DFT results

Cr3Si-type Mo3Sn, +1.6% biaxial strain in the (110) plane / DFT-HSE06 (remark: without LO-TO splitting) / highest optical phonon frequency at Γ 245 cm-1
BaSnTeO6 (P-6c2) / SevenNet-l3i5 (machine-learned potential) (remark: without LO-TO splitting) / highest optical phonon frequency at Γ 643 cm-1
AlB7P8 (P3m1, No. 156) / DFT-PBEsol / computed band-gap energy 0.48 eV
Ga3AlP4 (R3m) / DFT-PBEsol / lowest ω_opt(Γ) (< 0 if imaginary) 63.89 cm-1 / lattice thermal conductivity at room temperature, averaged over x, y and z 49.87 W/(m K) / lattice thermal conductivity perpendicular to the c axis at room temperature 55.57 W/(m K) / isotopically pure lattice thermal conductivity κ_pure at room temperature, averaged over x, y and z 52.01 W/(m K)
cubic AlP, +1.5% biaxial strain in the (111) plane / DFT-r2SCAN / static dielectric constant ε0 9.6; vs measured: unstrained AlP (zincblende, F-43m): static permittivity = 9.8
Ba2LaTaO6 (R-3, No. 148), +2.4% uniaxial strain along [1-100], other dimensions held / DFT-HSE06 (remark: doubtful: a reported test of magnetic order or of stability may not show what is said of it) / E_strain 5.528 meV atom⁻¹
MoPt2-type VPt2 (Immm, No. 71) / DFT (LDA) / mean density of states in a window of roughly ±0.2 eV centred on EF 0.696 states/eV per atom / avg. Fermi velocity vF 4.596 10⁵ m/s
HfNbN2 (Pmmn, No. 59) / DFT-HSE06 / computed band-gap energy 0.00 eV
Fe2Al3 (P-3m1, No. 164), on the lattice of Fe2Ga3 / PET-OMat-S (machine-learned potential) / lowest ω_opt(Γ) (< 0 if imaginary) 108.6 cm-1
CsSnTe2S (P1, No. 1) / DFT-PBEsol (remark: doubtful) / mean clamped-ion dielectric constant 9.424 / long-wavelength refractive index n∞ averaged over polarisation directions 3.070
MgCuZn3O5 (Imm2) / HISS (remark: doubtful) / computed band-gap energy 2.52 eV
BaTiF6 (R-3m, No. 166) / DFT-PBEsol / average volume per atom 14.1 Å³/atom